CdMn<sub>2</sub>Br<sub>6</sub> (C2/m) was studied in N12, where its net moment equals 1.11 μB per atom.
The (100) surface of BiMnO3 (Pnma) (11.2 Å film) was studied in DFT-PBEsol, where its net moment equals 0.80 μB per atom.